Crystal, Space group, System, lab value, Functional, Remark, Result
SrMg₂Mo₃O₁₂ (strontium magnesium molybdenum oxide), R-3c, -, -, DFT (r2SCAN), -, incompressibility 74 GPa
Cu(BF₄)F, C2/m, -, -, r2SCAN+U+rVV10, -, mean atomic volume 13 Å³/atom
Cu2Se, P43212, (103) surface, -, r2SCAN+rVV10, -, γ_surf 0.5 J/m2
InAs (indium arsenide), -, -, formation enthalpy -58.6 kJ/mol (298 K), HSE06+D3, -, E_f -0.3 eV per atom
CsW₆Sb₂O₂₄(NO₂), R3, -, -, r2SCAN+U, -, incompressibility 115 GPa
Tb₈P₂S₇, P-31m, -, -, DFT (r2SCAN), 4f moments left out, total magnetic moment per atom 0.0 Bohr magnetons per atom
HfIr3B4, P63/m, -, -, DFT (r2SCAN), -, calculated density 15.20 g/cc; decomposition energy (negative if stable) 20 meV atom⁻¹; E_coh 7.12 eV per atom; DOS(EF) 0.29 per eV per atom
PtAuTe₄ (platinum gold telluride), P-3m1, -, -, r2SCAN+rVV10, -, theoretical energy gap 0.0 eV
intermetallic CaMg₄SnBi₂, R-3m, pair: Bi Sn, -, "PET-MAD scaled to r2SCAN, in a cluster expansion on structures that the potential relaxed and DFT didn't", or higher, temperature of complete disorder from a cluster expansion fitted to a machine-learned potential and scaled to DFT 4000 K; fractional antisite occupancy at 1000 K from a cluster expansion fitted to a machine-learning interatomic potential and scaled to DFT 3.0 %
TlYTe4, P4/nmm, -, -, hybrid DFT (HSE06), -, theoretical energy gap 0.0 eV
intermetallic Re₃Mn, P6₃/mmc, -, -, DFT (r2SCAN), -, mean atomic volume 14 Å³/atom
YPd₃O₄ (yttrium palladium oxide), Pm-3n, -, -, DFT (PBEsol), -, mean atomic volume 12 Å³/atom